Calculated properties

RhIr (space group C2/m); r²SCAN; λ at the reflectance dip 420 nm; reflectance at the dip 69 %
Zr4Ru7Si6 (space group Im-3m); r²SCAN; V/N 15.2 Å3/atom